Computed values

Q: What does r²SCAN+SOC give for a neutral vacant Pt site (VPt) (9-fold site) in Pt3CaP in Pm (pure-element reservoirs, 30-atom supercell) (remark: doubtful: it includes the strain energy of another functional's geometry)?
A: The defect formation energy is 1.14 eV.

Task: estimate the DFT-HSE06 result for a neutral Se antisite on the Cu site (SeCu) in CuGePSe in R3m (pure-element reservoirs, 28-atom supercell) (remark: doubtful: it includes the strain energy of another functional's geometry).
Answer: defect formation energy 3.17 eV

Q: What does MACE-MPA-0 (machine-learned potential) give for a neutral P antisite on the N site (PN) in In4NP2As in Amm2 (pure-element reservoirs, 32-atom supercell)?
A: The defect formation energy is -1.26 eV.

Q: What does DFT-r2SCAN give for a neutral Ti vacancy in HfTiP in P31m (27-atom cell, from the pure elements)?
A: The defect formation energy is 1.47 eV.

Task: estimate the r²SCAN+rVV10 result for a neutral vacant Sn site (VSn) in PtSnZrS6 in Cm (pure-element reservoirs, 36-atom supercell).
Answer: defect formation energy 4.17 eV

Task: estimate the DFT-PBEsol result for a neutral vacant Hg site (VHg) (site 1 of 3) in ordered Cd0.125Hg0.375Zn0.5S in P3m1 (pure-element reservoirs, 48-atom supercell).
Answer: defect formation energy 2.05 eV

Q: What does rVV10 give for a neutral Cu antisite on the Ge site (CuGe) in Cu5Ge in Cmmm (Ge-rich case, periodic cell with 36 atoms) (remark: doubtful: it includes the strain energy of another functional's geometry)?
A: The defect formation energy is -0.55 eV.

Q: What does vdW-DF2 give for a neutral vacant In site (VIn) (site 1 of 2) in In4TlI5 in R-3m (pure-element reservoirs, 30-atom supercell) (remark: doubtful: it includes the strain energy of another functional's geometry)?
A: The defect formation energy is 1.34 eV.

Task: estimate the DFT-r2SCAN result for a neutral vacant As site (VAs) in Pd2LaCaAs2 in P-3m1 (pure-element reservoirs, 24-atom supercell).
Answer: defect formation energy 3.25 eV

Q: What does vdW-DF3-opt2 give for a neutral vacant Se site (VSe) (next to 1 Mg and 3 Zn) in Zn4Mg2S3Se3 in Cm (pure-element reservoirs, 48-atom supercell) (remark: doubtful: it includes the strain energy of another functional's geometry)?
A: The defect formation energy is 3.39 eV.

Task: estimate the r²SCAN+rVV10+SOC result for a neutral Sn antisite on the Pb site (SnPb) (site 5 of 5) in SnPb5S5Te in P3m1 (pure-element reservoirs, 36-atom supercell).
Answer: defect formation energy 0.18 eV

Task: estimate the DFT-HSE06 result for a neutral native O interstitial (O_i) in cristobalite-type PNO in I212121 (pure-element reservoirs, 48-atom supercell).
Answer: defect formation energy 1.48 eV

Q: What does DFT (LDA) give for a neutral vacant Ca site (VCa) (site 1 of 2) in Ca3AsP2 in P-62m (pure-element reservoirs, 36-atom supercell) (remark: doubtful: it includes the strain energy of another functional's geometry)?
A: The defect formation energy is 4.31 eV.

Q: What does DFT-PBEsol give for a neutral native P interstitial (P_i) in Ga3In4P2As5 in R3m (pure-element reservoirs, 42-atom supercell)?
A: The defect formation energy is 1.81 eV.

Q: What does PET-MAD-S 1.6 (machine-learned potential) give for a neutral Au antisite on the Cu site (AuCu) in CuAu4 in C2/m (Au-rich case, periodic cell with 30 atoms) (remark: doubtful: it relaxed to a cell whose proportions differ from the given one's by over 8%)?
A: The defect formation energy is 0.05 eV.

Task: estimate the r²SCAN+D3(BJ) result for a neutral Zr vacancy (site 1 of 2) in ZrO2 in C2/m (36-atom cell, O-rich).
Answer: defect formation energy 7.79 eV

Task: estimate the DFT (LDA) result for a neutral Ti-on-Ge antisite in TiIrCoGe in I-4m2 (32-atom cell, from the pure elements) (remark: doubtful: it includes the strain energy of another functional's geometry).
Answer: defect formation energy -0.15 eV

Task: estimate the DFT-HSE06 result for a neutral vacant S site (VS) in Cu3CaS3 in R-3 (pure-element reservoirs, 28-atom supercell) (remark: doubtful: it includes the strain energy of another functional's geometry).
Answer: defect formation energy 0.71 eV

Task: estimate the MACE-MPA-0 (machine-learned potential) result for a neutral vacant P site (VP) (4-fold site) in InCa3Na3P4 in P63mc (pure-element reservoirs, 44-atom supercell).
Answer: defect formation energy 2.29 eV

Task: estimate the DFT-PBEsol result for a neutral vacant Ag site (VAg) (site 1 of 2) in In2Ag2GeSe6 in Cc (pure-element reservoirs, 44-atom supercell).
Answer: defect formation energy 0.78 eV

Q: What does PET-OMat-S (machine-learned potential) give for a neutral vacant Ir site (VIr) (site 1 of 2) in Zn3Ir3Mg2 in Amm2 (pure-element reservoirs, 24-atom supercell)?
A: The defect formation energy is 0.89 eV.

Q: What does PET-OMat-S (machine-learned potential) give for a neutral native Cu interstitial (Cu_i) in CuRhIrBa in R3m (pure-element reservoirs, 32-atom supercell)?
A: The defect formation energy is 1.00 eV.

Q: What does mBEEF give for a neutral Ga antisite on the In site (GaIn) (site 1 of 2) in ordered In0.25Ga0.75Se0.875S0.125 in P3m1 (pure-element reservoirs, 48-atom supercell) (remark: doubtful: it includes the strain energy of another functional's geometry)?
A: The defect formation energy is -0.34 eV.

Q: What does DFT-PBEsol give for a neutral vacant O site (VO) (site 2 of 10) in hilgardite-1A (Ca2H2B5O10Cl) (pure-element reservoirs, 40-atom supercell)?
A: The defect formation energy is 6.07 eV.

Q: What does PET-OMAD-S (machine-learned potential) give for a neutral vacant Se site (VSe) (site 4 of 5) in ordered Sn0.125Ge0.875Se0.875Te0.125 in Pmm2 (pure-element reservoirs, 32-atom supercell) (remark: doubtful: the cells may differ in a second way, such as a distortion that only some of them made, so their differences needn't come from the stated change)?
A: The defect formation energy is 1.55 eV.

Q: What does DFT-r2SCAN give for a neutral vacant Ca site (VCa) in CaZrF6 (calcium hexafluorozirconate) in Cmme (pure-element reservoirs, 32-atom supercell)?
A: The defect formation energy is 14.95 eV.

Q: What does DFT-HSE06 give for a neutral vacant K site (VK) (site 1 of 2) in In2K3Br5 in I4/mmm (pure-element reservoirs, 30-atom supercell) (remark: doubtful: it includes the strain energy of another functional's geometry)?
A: The defect formation energy is 3.47 eV.

Task: estimate the MACE-MPA-0 (machine-learned potential) result for a neutral vacant Co site (VCo) in CuCo2Ti in P4/mmm (pure-element reservoirs, 32-atom supercell).
Answer: defect formation energy 1.41 eV

Task: estimate the DFT (LDA) result for a neutral interstitial Xe atom (Xe_i) in SnPtS in Pca21 (pure-element reservoirs, 24-atom supercell) (remark: doubtful: it includes the strain energy of another functional's geometry).
Answer: defect formation energy 8.00 eV

Task: estimate the WC result for a neutral native Hg interstitial (Hg_i) in SnHgBaS4 in Ama2 (pure-element reservoirs, 28-atom supercell) (remark: doubtful: it includes the strain energy of another functional's geometry).
Answer: defect formation energy 0.95 eV

Task: estimate the r²SCAN+SOC result for a neutral vacant As site (VAs) (7-fold site) in Zn2CaSrAs3 in P-1 (pure-element reservoirs, 28-atom supercell) (remark: doubtful: it includes the strain energy of another functional's geometry).
Answer: defect formation energy 3.15 eV

Q: What does DFT-r2SCAN give for a neutral vacant P site (VP) in ordered CdSnP0.5Sb1.5 in C2 (pure-element reservoirs, 32-atom supercell) (remark: doubtful: it includes the strain energy of another functional's geometry)?
A: The defect formation energy is 1.50 eV.